Within GGA-PBEsol, stannite-type CdCu2SiTe4 is found to have an elastic constant C13 of 46.22 GPa, an elastic constant C33 of 72.58 GPa, an elastic constant C44 of 31.20 GPa, a Poisson's ratio (Hill average) of 0.320, a longitudinal speed of sound in a polycrystal of 3.828 km/s and a transverse speed of sound in a polycrystal of 1.972 km/s.